Relaxed structures from a DFT study of interstitial O in amorphous Ga-Zn oxide (Ga:Zn = 1:2)

They can include metastable forms and reference structures, such as a clean host or a free molecule. Learned potentials proposed many of the starting structures, and made any amorphous part.

A periodic cell (Ga24O85Zn48), relaxed in r2SCAN:
157
Lattice="12.67 0 0 0 12.67 0 0 0 12.67" pbc="T T T"
O 2 2.105 0.138
Ga 0.467 9.038 0.055
O 8.664 9.995 0.103
Zn 3.354 10.602 0.087
O 6.723 11.756 0.157
O 6.691 7.964 0.419
Zn 5.667 0.65 0.639
O 11.809 10.255 0.607
O 3.95 12.326 0.755
Zn 7.191 6.173 0.915
Zn 8.845 3.803 1.039
Zn 6.87 10.023 1.006
Zn 10.178 9.278 1.075
Ga 10.044 0.709 1.237
Zn 1.013 5.988 1.228
O 11.855 1.129 1.348
Ga 10.308 6.233 1.291
Zn 4.349 5.687 1.526
O 1.125 7.944 1.46
O 8.846 2.029 1.636
O 2.977 10.111 1.937
Zn 12.09 11.772 1.891
O 2.626 5.305 2.127
O 8.753 5.559 2.079
O 11.926 5.766 2.17
O 6.088 1.106 2.475
O 5.911 6.18 2.511
Zn 4.384 11.312 2.49
O 10.161 12.001 2.478
O 10.373 7.973 2.573
O 5.936 9.985 2.691
Ga 2.184 8.782 2.8
Ga 7.644 1.834 3.051
Zn 5.648 8.045 3.142
O 0.63 11.485 3.268
Zn 12.137 7.506 3.374
Zn 7.388 5.256 3.481
Zn 12.005 4.464 3.634
O 3.691 8.004 3.629
Ga 2.715 4.505 3.732
Zn 4.851 1.602 3.835
O 7.147 3.397 3.876
O 3.837 12.494 3.927
Zn 1.966 12.608 3.874
Zn 9.203 8.092 4.028
O 3.617 2.992 4.105
O 0.794 8.763 4.06
O 8.565 0.917 4.347
Ga 9.888 11.997 4.309
O 1.037 3.977 4.416
Zn 6.861 10.248 4.374
O 10.486 3.797 4.503
O 7.322 8.207 4.47
Ga 0.093 10.406 4.661
O 10.954 10.356 4.757
O 12.054 6.313 5.022
O 8.523 10.917 5.032
Zn 10.163 2.097 5.189
O 1.277 0.958 5.338
O 2.967 5.605 5.256
O 8.145 5.648 5.296
Ga 3.636 7.378 5.333
Zn 2.203 2.556 5.438
O 10.825 0.371 5.551
Zn 10.101 5.332 5.566
O 5.606 1.17 5.777
Zn 7.523 3.755 5.752
Zn 0.999 5.451 5.783
O 5.351 6.808 5.775
O 5.666 10.685 5.817
Zn 4.421 12.126 5.758
O 9.812 8.066 5.89
Zn 7.588 0.871 6.036
Ga 7.159 7.107 6.026
Ga 9.591 9.898 6.189
O 1.029 10.92 6.173
Zn 4.659 5.143 6.55
Zn 11.606 7.53 6.499
O 8.773 2.557 6.674
O 2.61 8.015 6.663
O 5.973 3.801 6.91
Ga 1.458 12.63 6.857
O 3.186 2.82 7.085
Ga 4.911 2.189 7.155
Zn 1.684 9.538 7.319
Ga 6.634 10.813 7.344
O 3.259 12.498 7.251
O 10.674 5.814 7.389
O 8.022 9.575 7.44
Zn 11.145 12.486 7.352
O 10.543 10.636 7.603
O 7.61 12.393 7.555
O 0.969 5.156 7.731
O 7.474 6.762 7.821
O -0.001 8.459 7.785
O 3.739 5.583 8.148
Zn 2.21 6.828 8.091
O 0.206 0.308 8.159
Ga 9.666 2.657 8.309
O 11.459 3.135 8.322
Zn 2.576 3.973 8.447
Ga 11.925 4.896 8.411
Zn 9.323 6.633 8.44
Ga 11.526 9.534 8.732
O 10.044 0.882 8.764
O 5.696 1.982 8.807
Zn 6.747 3.648 8.791
O 5.54 10.721 8.784
Zn 3.818 11.642 8.895
O 2.476 10.131 9.017
Ga 8.48 12.655 9.142
Ga 8.633 9.499 9.173
O 10.135 8.371 9.281
Zn 12.273 1.599 9.415
O 8.581 3.576 9.441
Ga 6.846 6.712 9.598
O 5.976 4.969 9.979
Ga 4.118 5.739 10.002
O 2.461 6.99 10.043
O 5.154 7.368 10.031
O 11.774 5.605 10.101
Zn 5.563 9.46 10.141
O 12.003 10.587 10.102
Zn 1.188 11.011 10.141
O 8.888 11.075 10.079
O 7.364 8.658 10.2
O 3.098 4.157 10.287
O 8.596 6.367 10.296
Ga 5.666 1.058 10.403
O 4.145 0.046 10.456
Zn 2.82 8.826 10.496
O 7.434 0.481 10.564
O 1.366 0.073 10.934
Zn 0.861 6.396 10.875
Zn 10.754 7.225 10.886
O 12.22 2.444 11.124
Zn 8.761 4.62 11.086
O 12.477 7.85 11.529
Zn 11.805 4.252 11.614
Zn 11.271 11.433 11.622
O 4.391 9.32 11.666
Zn 5.707 3.99 11.77
O 1.771 9.923 11.797
Ga 8.228 11.726 11.808
O 5.362 2.102 11.935
Zn 2.268 3.71 11.885
Zn 8.248 8.235 11.891
Zn 3.104 0.7 11.972
O 0.361 12.483 12.017
Zn 5.072 7.555 12.084
O 0.875 5.006 12.265
O 4.543 5.668 12.299
O 9.843 12.573 12.257
Ga 0.252 1.581 12.599
O 7.404 4.527 12.56
O 10.223 4.697 12.596
O 9.916 7.502 12.65

A periodic cell (Ga24O85Zn48), relaxed in HSE06:
157
Lattice="12.67 0 0 0 12.67 0 0 0 12.67" pbc="T T T"
O 2.002 2.104 0.128
Ga 0.468 9.027 0.066
O 8.671 10.001 0.112
Zn 3.361 10.572 0.091
O 6.739 11.761 0.16
O 6.697 7.956 0.416
Zn 5.67 0.648 0.64
O 11.817 10.246 0.617
O 3.959 12.306 0.746
Zn 7.188 6.164 0.919
Zn 8.848 3.8 1.021
Zn 6.881 10.034 1.015
Zn 10.184 9.267 1.075
Ga 10.053 0.716 1.241
Zn 1.011 5.98 1.237
O 11.86 1.138 1.339
Ga 10.303 6.225 1.283
Zn 4.352 5.669 1.534
O 1.127 7.937 1.467
O 8.858 2.032 1.646
O 2.988 10.087 1.939
Zn 12.096 11.777 1.898
O 2.628 5.293 2.133
O 8.755 5.552 2.069
O 11.916 5.763 2.165
O 6.088 1.13 2.47
O 5.914 6.178 2.513
Zn 4.372 11.306 2.493
O 10.176 12.019 2.486
O 10.359 7.972 2.579
O 5.943 9.983 2.695
Ga 2.181 8.774 2.804
Ga 7.647 1.835 3.051
Zn 5.642 8.044 3.147
O 0.645 11.486 3.265
Zn 12.125 7.508 3.374
Zn 7.399 5.251 3.475
Zn 12 4.454 3.624
O 3.684 8 3.638
Ga 2.703 4.495 3.732
Zn 4.845 1.596 3.833
O 7.156 3.395 3.874
O 3.83 12.491 3.927
Zn 1.956 12.636 3.877
Zn 9.2 8.116 4.043
O 3.6 2.983 4.093
O 0.788 8.77 4.051
O 8.553 0.909 4.347
Ga 9.896 11.997 4.311
O 1.029 3.975 4.414
Zn 6.857 10.242 4.387
O 10.491 3.8 4.511
O 7.313 8.204 4.479
Ga 0.106 10.415 4.658
O 10.971 10.372 4.768
O 12.052 6.319 5.022
O 8.54 10.897 5.011
Zn 10.139 2.099 5.183
O 2.957 5.599 5.247
O 8.143 5.652 5.296
Ga 3.627 7.367 5.334
O 1.277 0.963 5.351
Zn 2.202 2.56 5.446
O 10.815 0.379 5.546
Zn 10.107 5.337 5.565
Zn 7.514 3.76 5.747
O 5.599 1.175 5.779
Zn 0.989 5.444 5.778
O 5.338 6.799 5.774
O 5.676 10.7 5.827
Zn 4.418 12.13 5.756
O 9.821 8.087 5.895
Zn 7.579 0.87 6.039
Ga 7.141 7.096 6.016
Ga 9.598 9.912 6.196
O 1.04 10.923 6.168
Zn 4.646 5.134 6.544
Zn 11.608 7.537 6.497
O 8.762 2.561 6.672
O 2.603 8.005 6.661
O 5.967 3.8 6.907
Ga 1.458 12.629 6.861
O 3.191 2.821 7.089
Ga 4.912 2.19 7.157
O 3.254 12.496 7.25
Zn 1.686 9.536 7.317
Zn 11.147 12.498 7.346
O 10.674 5.824 7.389
Ga 6.637 10.818 7.353
O 8.033 9.598 7.451
O 10.547 10.648 7.606
O 7.61 12.396 7.562
O 0.96 5.153 7.728
O 7.467 6.787 7.809
O 12.66 8.479 7.784
O 3.739 5.577 8.147
Zn 2.216 6.817 8.092
O 0.205 0.325 8.151
Ga 9.652 2.66 8.303
O 11.438 3.15 8.32
Ga 11.918 4.904 8.408
Zn 9.318 6.664 8.42
Zn 2.575 3.973 8.451
Ga 11.52 9.546 8.732
O 10.034 0.891 8.76
O 5.695 1.978 8.804
Zn 6.738 3.643 8.79
O 5.535 10.71 8.778
Zn 3.819 11.641 8.894
O 2.472 10.132 9.02
Ga 8.48 12.656 9.145
Ga 8.634 9.507 9.18
O 10.134 8.383 9.285
Zn 12.245 1.615 9.401
O 8.57 3.563 9.438
Ga 6.851 6.708 9.586
O 5.977 4.972 9.972
Ga 4.124 5.735 9.992
O 2.464 6.985 10.041
O 5.163 7.357 10.024
O 11.782 5.605 10.096
Zn 5.574 9.45 10.132
O 11.996 10.583 10.108
O 8.88 11.08 10.084
O 7.372 8.655 10.199
Zn 1.182 10.983 10.162
O 3.105 4.162 10.29
O 8.597 6.364 10.27
O 4.149 0.058 10.446
Ga 5.667 1.061 10.401
Zn 2.824 8.822 10.491
O 7.434 0.479 10.561
Zn 0.863 6.399 10.879
Zn 10.758 7.224 10.885
O 1.371 0.037 10.97
O 12.234 2.445 11.123
Zn 8.752 4.626 11.072
O 12.476 7.842 11.546
Zn 11.812 4.254 11.611
Zn 11.282 11.427 11.642
O 4.393 9.307 11.651
Zn 5.709 3.992 11.77
O 1.771 9.899 11.806
Ga 8.236 11.736 11.813
O 5.371 2.1 11.93
Zn 2.268 3.718 11.888
Zn 8.246 8.252 11.9
Zn 3.11 0.69 11.975
O 0.37 12.488 12.013
Zn 5.088 7.548 12.071
O 0.879 5.01 12.267
O 4.556 5.664 12.312
O 9.847 12.574 12.268
Ga 0.26 1.58 12.593
O 7.408 4.524 12.55
O 10.226 4.696 12.586
O 9.911 7.495 12.648

A periodic cell (Ga24O85Zn48, charge -1, net moment 1 μB), relaxed in r2SCAN:
157
Lattice="12.67 0 0 0 12.67 0 0 0 12.67" pbc="T T T"
Ga 0.287 1.726 0.07
Zn 3.346 10.596 0.083
O 2.061 2.218 0.224
O 8.673 10.039 0.231
O 6.693 11.764 0.179
O 12.611 12.607 0.197
O 6.637 7.993 0.41
O 11.76 10.071 0.647
Zn 5.635 0.662 0.669
O 3.923 12.321 0.788
Zn 8.784 3.784 0.937
Zn 7.167 6.192 0.881
Zn 10.147 9.159 1.142
Zn 6.847 10.046 1.051
Zn 0.969 5.937 1.194
Ga 10.318 1.008 1.313
Ga 10.278 6.164 1.268
O 1.17 7.884 1.345
O 11.738 2.294 1.45
O 8.826 2.059 1.637
Zn 4.343 5.704 1.552
Zn 12.278 11.591 1.825
O 3.068 10.008 1.912
O 2.606 5.253 2.046
O 8.705 5.511 2.025
O 11.89 5.648 2.117
O 6.106 1.092 2.493
O 5.925 6.175 2.499
Zn 4.386 11.277 2.515
O 10.32 7.861 2.634
O 10.567 12.336 2.568
Ga 2.175 8.707 2.728
O 5.956 9.974 2.755
Zn 11.938 3.693 2.963
Ga 7.671 1.821 3.059
Zn 5.63 8.03 3.169
O 0.766 11.36 3.262
Zn 7.387 5.199 3.449
Zn 12.106 7.324 3.376
Ga 2.613 4.421 3.631
O 3.661 7.906 3.587
Zn 4.886 1.603 3.856
O 7.121 3.36 3.909
Zn 2.006 12.556 3.91
O 0.773 8.656 3.976
O 3.878 12.474 3.95
O 3.625 2.986 4.073
O 0.926 3.82 4.196
Zn 9.211 7.988 4.152
O 8.602 0.893 4.344
O 10.575 3.708 4.335
Ga 10.022 12.033 4.325
Zn 6.937 10.232 4.418
O 7.298 8.181 4.516
Ga 0.169 10.311 4.65
O 11.033 10.384 4.774
O 8.618 10.93 5.015
O 11.984 6.354 5.084
Zn 10.192 2.104 5.187
O 2.792 5.523 5.178
O 8.209 5.633 5.247
O 1.293 0.923 5.346
Ga 3.544 7.258 5.285
Zn 2.218 2.519 5.385
Zn 10.266 5.264 5.391
O 10.843 0.398 5.644
Zn 0.797 5.228 5.606
O 5.274 6.612 5.641
O 5.641 1.152 5.782
Zn 7.563 3.759 5.765
O 5.735 10.694 5.848
Zn 4.468 12.11 5.776
Zn 7.647 0.852 6.042
Ga 7.054 6.984 5.966
O 9.848 8.12 5.991
O 1.13 10.875 6.141
Ga 9.661 9.951 6.24
Zn 4.525 4.959 6.446
Zn 11.634 7.537 6.583
O 2.621 8.023 6.631
O 8.818 2.556 6.665
O 5.991 3.773 6.904
Ga 1.491 12.588 6.862
O 3.245 2.906 6.998
Ga 4.931 2.15 7.162
O 10.635 5.752 7.333
O 3.306 12.552 7.264
Zn 1.71 9.528 7.378
Ga 6.655 10.846 7.401
Zn 11.169 12.517 7.44
O 8.098 9.694 7.522
O 0.91 5.098 7.621
O 7.574 12.459 7.628
O 10.652 10.651 7.651
O 7.417 6.83 7.762
O 0.028 8.467 7.885
O 3.69 5.597 8.046
Zn 2.099 6.785 7.987
O 0.273 0.303 8.181
Ga 9.693 2.627 8.317
O 11.488 3.078 8.337
Zn 9.306 6.74 8.268
Zn 2.525 3.987 8.394
Ga 11.882 4.859 8.374
O 10.034 0.863 8.806
O 5.639 1.99 8.848
Zn 6.736 3.637 8.781
O 5.507 10.717 8.797
Ga 11.583 9.578 8.864
Zn 3.806 11.678 8.933
O 2.371 10.264 9.069
Ga 8.461 0.015 9.221
O 10.151 8.415 9.299
Ga 8.669 9.559 9.258
O 8.557 3.513 9.429
Zn 12.419 1.582 9.493
Ga 6.863 6.716 9.567
O 5.948 4.988 9.926
Ga 4.097 5.784 9.872
O 2.434 7.034 9.945
O 5.167 7.377 9.993
O 11.758 5.574 10.058
O 8.636 6.349 10.149
Zn 5.555 9.442 10.141
O 3.076 4.208 10.227
O 7.381 8.668 10.232
O 11.982 10.721 10.213
O 8.874 11.127 10.199
Zn 1.162 11.236 10.288
O 4.152 0.035 10.523
Ga 5.653 1.082 10.455
Zn 2.719 8.878 10.458
O 7.434 0.553 10.64
Zn 0.839 6.394 10.786
O 1.433 0.328 10.9
Zn 10.679 7.155 10.85
Zn 8.753 4.632 11.009
O 12.268 2.443 11.159
O 12.437 7.869 11.377
Zn 11.79 4.233 11.606
O 4.319 9.304 11.618
Zn 5.653 4.035 11.744
O 1.714 9.982 11.813
Zn 11.3 11.526 11.809
Zn 2.313 3.769 11.873
Zn 8.223 8.329 11.95
Ga 8.272 11.836 11.949
Zn 3.064 0.733 12.037
O 5.324 2.138 11.969
Zn 5.018 7.55 12.059
O 0.866 5.03 12.189
O 4.519 5.675 12.315
O 9.859 0.03 12.431
O 7.375 4.572 12.473
O 10.174 4.708 12.512
O 9.864 7.468 12.641
Ga 0.428 8.969 12.653

A periodic cell (Ga24O85Zn48, charge -1, net moment 1 μB), relaxed in HSE06:
157
Lattice="12.67 0 0 0 12.67 0 0 0 12.67" pbc="T T T"
Ga 0.275 1.723 0.089
Zn 3.357 10.575 0.085
O 2.05 2.204 0.211
O 8.682 10.033 0.223
O 6.718 11.767 0.184
O 12.632 12.608 0.195
O 6.654 7.979 0.4
Zn 5.649 0.655 0.67
O 11.774 10.065 0.65
O 3.938 12.305 0.78
Zn 8.789 3.781 0.932
Zn 7.16 6.176 0.886
Zn 10.159 9.153 1.129
Zn 6.868 10.047 1.053
Zn 0.973 5.933 1.204
Ga 10.309 1.004 1.323
Ga 10.278 6.16 1.262
O 1.184 7.88 1.339
O 11.732 2.286 1.461
O 8.829 2.061 1.65
Zn 4.341 5.694 1.56
Zn 12.283 11.601 1.822
O 3.084 9.984 1.91
O 8.71 5.509 2.018
O 2.607 5.25 2.066
O 11.885 5.652 2.115
O 6.104 1.118 2.488
O 5.925 6.175 2.504
Zn 4.379 11.27 2.513
O 10.311 7.865 2.632
O 10.565 12.336 2.572
Ga 2.176 8.7 2.728
O 5.966 9.971 2.748
Zn 11.934 3.7 2.981
Ga 7.668 1.825 3.063
Zn 5.627 8.032 3.175
O 0.776 11.357 3.255
Zn 7.399 5.203 3.449
Zn 12.09 7.329 3.382
Ga 2.611 4.417 3.643
O 3.658 7.909 3.599
Zn 4.872 1.591 3.853
O 7.134 3.367 3.908
O 3.871 12.465 3.947
Zn 1.996 12.571 3.906
O 0.77 8.66 3.962
O 3.608 2.974 4.067
O 0.929 3.828 4.213
Zn 9.207 8.028 4.151
O 8.585 0.889 4.347
Ga 10.027 12.027 4.322
O 10.583 3.71 4.359
Zn 6.929 10.233 4.422
O 7.293 8.183 4.519
Ga 0.177 10.315 4.64
O 11.047 10.392 4.783
O 8.632 10.907 4.988
O 11.986 6.362 5.091
Zn 10.159 2.101 5.187
O 2.803 5.523 5.181
O 1.294 0.923 5.347
O 8.204 5.639 5.253
Ga 3.543 7.261 5.291
Zn 2.212 2.523 5.395
Zn 10.267 5.272 5.4
O 10.829 0.399 5.635
Zn 0.801 5.241 5.612
O 5.274 6.634 5.656
O 5.627 1.157 5.787
Zn 7.553 3.769 5.764
O 5.741 10.709 5.85
Zn 4.458 12.111 5.776
Zn 7.629 0.855 6.047
Ga 7.058 6.992 5.965
O 9.848 8.136 5.984
O 1.129 10.875 6.134
Ga 9.662 9.96 6.24
Zn 4.538 4.979 6.451
Zn 11.623 7.546 6.587
O 2.613 8.014 6.632
O 8.802 2.562 6.669
O 5.982 3.775 6.903
Ga 1.483 12.585 6.858
O 3.234 2.884 7.014
Ga 4.926 2.158 7.163
O 10.636 5.764 7.343
O 3.29 12.534 7.259
Zn 1.705 9.528 7.373
Ga 6.654 10.845 7.403
Zn 11.161 12.524 7.43
O 8.098 9.7 7.522
O 0.907 5.098 7.628
O 7.576 12.452 7.629
O 10.636 10.659 7.654
O 7.415 6.839 7.758
O 0.011 8.492 7.881
Zn 2.116 6.776 7.993
O 3.694 5.587 8.052
O 0.26 0.322 8.16
Ga 9.677 2.633 8.317
O 11.466 3.096 8.345
Zn 9.3 6.743 8.281
Zn 2.529 3.983 8.398
Ga 11.88 4.869 8.376
O 10.022 0.873 8.802
O 5.641 1.985 8.84
Zn 6.726 3.632 8.785
O 5.501 10.703 8.784
Ga 11.57 9.592 8.861
Zn 3.804 11.672 8.929
O 2.374 10.252 9.066
Ga 8.46 0.014 9.219
O 10.147 8.424 9.307
Ga 8.664 9.562 9.255
O 8.55 3.516 9.426
Zn 12.387 1.597 9.476
Ga 6.859 6.713 9.556
O 5.946 4.988 9.925
Ga 4.101 5.776 9.874
O 2.44 7.025 9.949
O 5.169 7.367 9.988
O 11.764 5.575 10.059
O 8.62 6.353 10.148
Zn 5.564 9.437 10.133
O 3.078 4.209 10.232
O 7.384 8.667 10.224
O 11.97 10.726 10.211
O 8.863 11.129 10.193
Zn 1.154 11.196 10.296
Ga 5.654 1.078 10.447
O 4.157 0.042 10.509
Zn 2.728 8.874 10.453
O 7.433 0.55 10.633
O 1.472 0.33 10.828
Zn 0.845 6.391 10.797
Zn 10.705 7.169 10.852
Zn 8.742 4.639 11.009
O 12.283 2.436 11.166
O 12.456 7.874 11.38
Zn 11.793 4.228 11.603
O 4.326 9.293 11.606
Zn 5.653 4.029 11.749
O 1.721 9.973 11.816
Zn 11.317 11.533 11.827
Zn 2.29 3.759 11.864
Zn 8.229 8.328 11.943
Ga 8.283 11.837 11.945
Zn 3.094 0.744 12.044
O 5.321 2.128 11.961
Zn 5.04 7.546 12.048
O 0.864 5.03 12.197
O 4.538 5.675 12.332
O 9.859 0.031 12.439
O 7.375 4.558 12.474
O 10.174 4.703 12.508
O 9.875 7.46 12.636
Ga 0.439 8.966 12.659

A periodic cell (Ga24O84Zn48), relaxed in r2SCAN:
156
Lattice="12.67 0 0 0 12.67 0 0 0 12.67" pbc="T T T"
Ga 0.446 9.004 0.075
O 8.693 9.994 0.075
Zn 3.364 10.59 0.128
O 2.054 2.154 0.177
O 6.671 11.716 0.171
O 6.705 7.963 0.402
Zn 5.651 0.657 0.649
O 11.771 10.236 0.559
O 3.964 12.313 0.801
Zn 7.208 6.177 0.923
O 11.986 0.862 1.049
Zn 8.861 3.787 1.029
Zn 6.871 9.979 0.996
Zn 10.155 9.241 1.115
Ga 10.134 0.678 1.183
Zn 1.027 5.979 1.245
Ga 10.328 6.199 1.288
O 1.083 7.944 1.516
Zn 4.373 5.696 1.554
O 8.976 2.023 1.658
Zn 12.146 11.692 1.866
O 3.012 10.088 1.976
O 8.772 5.545 2.078
O 2.646 5.351 2.165
O 11.937 5.752 2.181
O 6.138 1.132 2.464
O 5.942 6.191 2.529
Zn 4.422 11.298 2.515
O 10.235 12.028 2.485
O 10.384 7.969 2.602
O 5.968 9.97 2.706
Ga 2.193 8.775 2.836
Ga 7.713 1.826 3.035
Zn 5.655 8.041 3.195
O 0.663 11.451 3.274
Zn 12.16 7.505 3.376
Zn 7.418 5.253 3.485
Zn 12.023 4.469 3.656
O 3.703 8.011 3.675
Zn 4.894 1.632 3.825
Ga 2.739 4.539 3.763
O 7.197 3.387 3.861
O 3.872 12.52 3.922
Zn 1.997 12.593 3.858
O 3.677 3.043 4.136
Zn 9.22 8.088 4.06
O 0.814 8.747 4.108
Ga 9.926 12.002 4.31
O 8.593 0.904 4.353
O 1.062 3.978 4.426
Zn 6.892 10.253 4.384
O 10.509 3.795 4.527
O 7.339 8.209 4.498
Ga 0.122 10.4 4.688
O 10.982 10.363 4.777
O 12.059 6.312 5.032
O 8.555 10.921 5.031
Zn 10.173 2.096 5.21
O 1.313 0.951 5.325
O 2.951 5.647 5.292
O 8.155 5.646 5.308
Zn 2.236 2.551 5.426
Ga 3.638 7.417 5.39
O 10.851 0.375 5.565
Zn 10.112 5.331 5.583
Zn 7.515 3.747 5.744
O 5.622 1.184 5.777
Zn 0.993 5.44 5.802
O 5.357 6.811 5.784
O 5.683 10.7 5.812
Zn 4.437 12.143 5.757
O 9.832 8.077 5.917
Zn 7.596 0.855 6.033
Ga 7.163 7.099 6.039
Ga 9.611 9.909 6.203
O 1.044 10.928 6.198
Zn 4.651 5.144 6.549
Zn 11.627 7.537 6.511
O 8.758 2.547 6.67
O 2.673 8.097 6.743
O 5.973 3.81 6.911
Ga 1.481 12.64 6.86
O 3.19 2.832 7.091
Ga 4.914 2.192 7.157
O 3.284 12.517 7.256
O 10.683 5.832 7.401
Zn 1.689 9.59 7.407
O 8.03 9.595 7.449
Ga 6.617 10.81 7.361
Zn 11.173 12.473 7.357
O 10.567 10.63 7.629
O 7.603 12.388 7.567
O 0.968 5.167 7.748
O 7.487 6.771 7.833
O 0.021 8.454 7.813
O 3.731 5.605 8.142
Zn 2.192 6.849 8.097
O 0.232 0.307 8.171
Ga 9.651 2.662 8.298
O 11.44 3.145 8.262
Ga 11.922 4.897 8.42
Zn 9.334 6.657 8.445
Zn 2.582 3.985 8.455
O 10.045 0.888 8.758
O 5.689 1.994 8.814
Zn 6.742 3.658 8.794
Ga 11.556 9.533 8.765
O 5.488 10.701 8.772
Zn 3.779 11.663 8.927
O 2.343 10.268 9.127
Ga 8.493 12.649 9.141
Ga 8.646 9.501 9.175
O 10.149 8.377 9.304
Zn 12.244 1.628 9.354
O 8.579 3.578 9.444
Ga 6.854 6.716 9.607
O 5.979 4.982 9.981
Ga 4.118 5.768 9.986
O 2.464 7.036 10.046
O 5.166 7.375 10.037
O 11.783 5.577 10.118
Zn 5.543 9.45 10.137
O 8.926 11.072 10.1
O 7.365 8.675 10.196
O 11.975 10.591 10.158
O 3.093 4.205 10.294
O 8.606 6.379 10.311
Ga 5.641 1.076 10.41
Zn 1.123 11.197 10.365
O 4.132 0.058 10.485
O 7.4 0.439 10.544
Zn 2.75 8.889 10.508
Zn 0.881 6.382 10.872
Zn 10.762 7.186 10.899
O 12.237 2.425 11.066
Zn 8.786 4.621 11.086
O 1.218 0.068 11.398
O 12.482 7.832 11.525
Zn 11.854 4.208 11.645
Zn 10.934 11.188 11.58
O 4.37 9.319 11.665
Zn 5.723 4.009 11.778
Ga 8.142 11.748 11.801
O 5.428 2.117 11.946
Zn 2.321 3.73 11.919
Zn 8.265 8.219 11.874
O 1.757 9.92 11.88
Zn 3.063 0.644 12.011
Zn 5.058 7.562 12.091
O 9.774 12.564 12.226
O 0.899 5.018 12.274
O 4.567 5.671 12.33
Ga 0.424 1.397 12.351
O 7.431 4.531 12.562
O 10.253 4.681 12.591
O 9.925 7.485 12.667

A periodic cell (Ga24O85Zn48, charge -1, net moment 1 μB), relaxed in HSE06:
157
Lattice="12.67 0 0 0 12.67 0 0 0 12.67" pbc="T T T"
O 8.691 9.916 0.04
Ga 0.476 9.08 0.125
Zn 3.419 10.616 0.06
O 6.763 11.663 0.123
Ga 0.559 1.085 0.189
O 6.677 7.942 0.291
O 11.665 2.034 0.588
O 11.779 10.263 0.613
Zn 5.83 0.564 0.684
O 4.061 12.309 0.756
Zn 7.087 6.171 0.905
Zn 6.889 9.904 0.947
Zn 10.197 9.189 1
Zn 8.747 3.825 1.054
Ga 10.259 0.945 1.159
Zn 1.006 6.097 1.314
Ga 10.265 6.21 1.297
Zn 4.295 5.723 1.519
O 1.013 8.067 1.618
O 0.91 0.171 1.696
O 8.88 2.059 1.655
O 3.306 9.78 1.799
O 8.673 5.604 2.061
Zn 12.305 11.459 2.098
O 2.606 5.428 2.231
O 11.875 5.729 2.179
O 6.148 1.188 2.457
O 5.843 6.264 2.534
Zn 4.426 11.201 2.481
O 10.612 12.406 2.539
O 10.345 7.946 2.57
O 6.048 9.966 2.679
Ga 2.09 9.023 2.932
Ga 7.701 1.872 3.074
Zn 5.491 8.119 3.226
O 1.077 10.757 3.298
Zn 12.1 7.439 3.409
Zn 1.894 12.622 3.372
Zn 7.326 5.309 3.488
Zn 11.98 4.418 3.643
Zn 4.812 1.577 3.761
Ga 2.697 4.553 3.791
O 3.815 12.473 3.798
O 7.18 3.434 3.878
O 3.622 8.264 3.872
O 3.617 3.025 4.048
Zn 9.17 8.055 4.031
O 0.789 8.447 4.338
Ga 10.033 12.088 4.292
O 8.588 0.92 4.362
O 1.029 3.932 4.42
Zn 6.956 10.258 4.355
O 10.443 3.771 4.496
O 7.314 8.216 4.524
O 11.082 10.454 4.692
Ga 0.191 10.157 4.811
O 8.661 10.925 4.903
O 1.348 0.764 5.104
O 11.952 6.181 5.057
Zn 10.125 2.114 5.258
Zn 2.183 2.418 5.303
O 2.885 5.673 5.299
O 8.119 5.67 5.303
Ga 3.549 7.455 5.47
O 10.844 0.423 5.629
Zn 10.082 5.301 5.588
Zn 4.383 12.12 5.627
O 5.587 1.186 5.721
O 5.741 10.775 5.743
Zn 7.501 3.775 5.761
Zn 0.929 5.374 5.806
O 5.3 6.825 5.79
O 9.909 8.135 5.837
Zn 7.556 0.87 6.026
Ga 7.105 7.105 6.036
Ga 9.664 9.944 6.131
O 0.958 10.831 6.314
Zn 4.615 5.168 6.549
Zn 11.606 7.455 6.527
O 8.733 2.567 6.724
Ga 1.468 12.575 6.717
O 5.923 3.809 6.892
O 2.711 8.09 6.919
O 3.129 2.768 7.001
Ga 4.872 2.188 7.094
O 3.259 12.458 7.153
Ga 6.62 10.833 7.316
O 10.613 5.773 7.434
O 8.051 9.64 7.393
Zn 11.203 12.478 7.398
Zn 1.664 9.548 7.52
O 10.6 10.618 7.579
O 7.599 12.405 7.559
O 0.902 5.124 7.748
O 7.466 6.779 7.818
O 12.654 8.381 7.841
O 0.302 0.312 8.101
O 3.648 5.579 8.117
Zn 2.07 6.792 8.159
Ga 9.656 2.636 8.357
O 11.428 3.106 8.401
Zn 2.535 3.935 8.378
Ga 11.873 4.869 8.493
Zn 9.304 6.626 8.51
O 5.664 1.956 8.75
Ga 11.516 9.498 8.746
O 5.455 10.699 8.69
O 10.048 0.859 8.803
Zn 6.716 3.622 8.778
Zn 3.752 11.663 8.849
Ga 8.61 9.5 9.138
Ga 8.481 12.636 9.141
O 2.294 10.33 9.193
O 10.098 8.363 9.302
Zn 12.362 1.419 9.539
O 8.543 3.552 9.469
Ga 6.786 6.685 9.565
O 5.912 4.947 9.937
Ga 4.055 5.747 9.945
O 5.109 7.341 9.971
Zn 5.485 9.413 10.029
O 11.757 5.678 10.104
O 2.39 6.991 10.113
O 7.31 8.677 10.12
O 8.887 11.065 10.07
O 3.101 4.147 10.22
O 11.957 10.488 10.155
Ga 5.678 1.018 10.331
O 8.484 6.376 10.336
O 4.107 0.071 10.413
Zn 1.046 11.282 10.366
Zn 2.608 8.888 10.539
O 7.427 0.462 10.55
O 0.114 2.949 10.669
Zn 0.793 6.272 10.947
Zn 10.876 7.246 10.91
Zn 8.76 4.628 11.101
O 0.147 0.163 11.248
O 4.295 9.309 11.54
Zn 2 3.712 11.638
O 12.585 7.851 11.612
Zn 11.273 11.508 11.612
Zn 5.642 3.99 11.74
Zn 8.253 8.143 11.777
Ga 8.29 11.662 11.831
O 5.345 2.04 11.904
O 1.703 10.105 11.898
Zn 5.006 7.579 12.021
Zn 3.505 0.925 12.063
Zn 11.832 3.809 12.286
O 4.55 5.685 12.318
O 0.793 4.98 12.44
O 9.841 12.564 12.35
O 2.056 2.05 12.481
O 7.334 4.513 12.551
O 10.163 4.668 12.617
O 9.938 7.453 12.618
